DFT results

Task: estimate the HSE result for a Hf$_{\mathrm{Ti}}$ center (site 1 of 2) in Ti$_{4}$Ag$_{3}$ in I4/mmm, tetragonal (1 in 20).
Answer: electronic density of states near the Fermi level (within about 0.4 eV) 0.374 states/eV per atom

Q: What does HSE give for Rb$_{2}$AgBr$_{3}$Cl in Amm2, orthorhombic?
A: The electronic density of states near the Fermi level (within about 0.4 eV) is 0.329 states/eV per atom, the Hill-averaged shear modulus G$_{H}$ is 5.12 GPa, the Hill-averaged Young's modulus is 13.06 GPa and the Poisson's ratio (Voigt–Reuss–Hill average) is 0.275.

Q: What does MGGAC give for La$_{2}$Ir$_{6}$Zn in P$\bar{3}$m1, trigonal?
A: The electronic density of states near the Fermi level (within about 0.4 eV) is 0.699 states/eV per atom.

Q: What does GGA-PBEsol give for a neutral Ta vacancy (next to 8 Nb and 6 Ta) in Ta5Nb4Pd in P4/mmm (40-atom cell)?
A: The electronic density of states near the Fermi level (within about 0.4 eV) is 1.098 states/eV per atom.